intermetallic Ti8Co3Cu (space group C222); DFT-r2SCAN; ΔH_f -0.14 eV/atom